Calculated properties

Compound; Space group; Method; Result
C9H11BrN2O4; P2_1, No. 4; r²SCAN+rVV10 shifted to the HSE06 gap; "refractive index at long wavelengths 1.73; electronic permittivity 3.00; refractive index at 589 nm 1.78; birefringence at long wavelengths 0.231; birefringence at 589 nm 0.272; Abbe number 21"
GeO6TeZn; P312, No. 149; r²SCAN shifted to the HSE06 gap; "refractive index at long wavelengths 1.92; electronic permittivity 3.70; refractive index at 589 nm 1.96; birefringence at long wavelengths 0.073; birefringence at 589 nm 0.073; Abbe number 41"
ordered Sr2PI0.5Br0.5; R-3m, No. 166; r²SCAN+rVV10 shifted to the HSE06 gap; "refractive index at long wavelengths 2.27; electronic permittivity 5.17; refractive index at 589 nm 2.52; birefringence at long wavelengths 0.006; birefringence at 589 nm 0.063; onset of direct absorption at 1 per μm 2.38 eV"
C10H6Cl6CoN2; P-4b2, No. 117; r²SCAN+rVV10 shifted to the HSE06 gap; "refractive index at long wavelengths 1.78; electronic permittivity 3.17; refractive index at 589 nm 1.81; birefringence at long wavelengths 0.207; birefringence at 589 nm 0.222; Abbe number 36"
MnO6Pt3; Cmmm, No. 65; r²SCAN+U shifted to the HSE06 gap; "refractive index at long wavelengths 3.06; electronic permittivity 9.39; refractive index at 589 nm 3.06; birefringence at long wavelengths 0.439; birefringence at 589 nm 0.688; onset of direct absorption at 1 per μm 1.46 eV"
In3O8Rb3Sn; R-3m, No. 166; r²SCAN shifted to the HSE06 gap; "refractive index at long wavelengths 1.83; electronic permittivity 3.34; refractive index at 589 nm 1.86; birefringence at long wavelengths 0.072; birefringence at 589 nm 0.078; Abbe number 32"
bismuth selenochloride; Pnma, No. 62; r²SCAN+rVV10 shifted to the HSE06 gap; "refractive index at long wavelengths 2.91; electronic permittivity 8.45; refractive index at 589 nm 3.23; birefringence at long wavelengths 0.234; birefringence at 589 nm 0.302; onset of direct absorption at 1 per μm 2.58 eV"
CuLaSe3Sn; Cmcm, No. 63; r²SCAN+rVV10 shifted to the HSE06 gap; "refractive index at long wavelengths 3.18; electronic permittivity 10.1; refractive index at 589 nm 3.87; birefringence at long wavelengths 0.311; birefringence at 589 nm 0.551; onset of direct absorption at 1 per μm 1.99 eV"
juangodoyite C2CuNa2O6; P2_1/c, No. 14; r²SCAN shifted to the HSE06 gap; "refractive index at long wavelengths 1.61; electronic permittivity 2.59; refractive index at 589 nm 1.63; birefringence at long wavelengths 0.163; birefringence at 589 nm 0.178; Abbe number 36"
RaNiOsO6; P312; r²SCAN+U shifted to the HSE06 gap; "refractive index at long wavelengths 2.55; electronic permittivity 6.52; refractive index at 589 nm 2.71; birefringence at long wavelengths 0.292; birefringence at 589 nm 0.222; onset of direct absorption at 1 per μm 1.40 eV"
BrF2RbSn; P2_1/m, No. 11; r²SCAN+rVV10 shifted to the HSE06 gap; "refractive index at long wavelengths 1.84; electronic permittivity 3.37; refractive index at 589 nm 1.92; birefringence at long wavelengths 0.396; birefringence at 589 nm 0.508; Abbe number 14"
Ga3LaS7Sn; P2_1/c, No. 14; r²SCAN shifted to the HSE06 gap; "refractive index at long wavelengths 2.47; electronic permittivity 6.09; refractive index at 589 nm 2.63; birefringence at long wavelengths 0.057; birefringence at 589 nm 0.067; Abbe number 12"
Cl4I2Rb2Th; I4/mmm, No. 139; r²SCAN+rVV10 shifted to the HSE06 gap; "refractive index at long wavelengths 1.79; electronic permittivity 3.20; refractive index at 589 nm 1.83; birefringence at long wavelengths 0.057; birefringence at 589 nm 0.069; Abbe number 29"
BaNiO6Se2; C2/c, No. 15; r²SCAN+U shifted to the HSE06 gap; "refractive index at long wavelengths 1.85; electronic permittivity 3.43; refractive index at 589 nm 1.90; birefringence at long wavelengths 0.074; birefringence at 589 nm 0.076; Abbe number 26"
Cd2MgO3; P-3m1, No. 164; r²SCAN shifted to the HSE06 gap; "refractive index at long wavelengths 2.09; electronic permittivity 4.37; refractive index at 589 nm 2.18; birefringence at long wavelengths 0.056; birefringence at 589 nm 0.061; onset of direct absorption at 1 per μm 2.98 eV"
Zn3(BO3)(PO4); P-6; r²SCAN shifted to the HSE06 gap; "refractive index at long wavelengths 1.70; electronic permittivity 2.88; refractive index at 589 nm 1.71; birefringence at long wavelengths 0.023; birefringence at 589 nm 0.025; Abbe number 64"
Ca2LaN4V; Pmn2_1, No. 31; r²SCAN shifted to the HSE06 gap; "refractive index at long wavelengths 2.43; electronic permittivity 5.90; refractive index at 589 nm 2.59; birefringence at long wavelengths 0.093; birefringence at 589 nm 0.130; Abbe number 11"
AlCsH6Mg; Imma, No. 74; r²SCAN shifted to the HSE06 gap; "refractive index at long wavelengths 1.86; electronic permittivity 3.46; refractive index at 589 nm 1.91; birefringence at long wavelengths 0.017; birefringence at 589 nm 0.018; Abbe number 25"
AsBiCu2Rb4; Amm2, No. 38; r²SCAN+rVV10 shifted to the HSE06 gap; "refractive index at long wavelengths 2.57; electronic permittivity 6.60; refractive index at 589 nm 3.28; birefringence at long wavelengths 0.355; birefringence at 589 nm 0.607; onset of direct absorption at 1 per μm 2.11 eV"
C14H15BrO3; P2_1, No. 4; r²SCAN+rVV10 shifted to the HSE06 gap; "refractive index at long wavelengths 1.71; electronic permittivity 2.92; refractive index at 589 nm 1.74; birefringence at long wavelengths 0.250; birefringence at 589 nm 0.284; Abbe number 28"
HoK3O9Si3; Pmn2_1, No. 31; r²SCAN shifted to the HSE06 gap; "refractive index at long wavelengths 1.56; electronic permittivity 2.43; refractive index at 589 nm 1.57; birefringence at long wavelengths 0.012; birefringence at 589 nm 0.013; Abbe number 64"
CsBeAuS2; Cmme; r²SCAN+rVV10 shifted to the HSE06 gap; "refractive index at long wavelengths 2.38; electronic permittivity 5.68; refractive index at 589 nm 2.83; birefringence at long wavelengths 0.460; birefringence at 589 nm 1.327; onset of direct absorption at 1 per μm 2.03 eV"
Br6KPuSr; P-31c, No. 163; r²SCAN+rVV10 shifted to the HSE06 gap; "refractive index at long wavelengths 1.66; electronic permittivity 2.76; refractive index at 589 nm 1.68; birefringence at long wavelengths 0.023; birefringence at 589 nm 0.025; Abbe number 45"
AsBr2K5S4; Amm2, No. 38; r²SCAN+rVV10 shifted to the HSE06 gap; "refractive index at long wavelengths 1.78; electronic permittivity 3.18; refractive index at 589 nm 1.83; birefringence at long wavelengths 0.005; birefringence at 589 nm 0.004; Abbe number 23"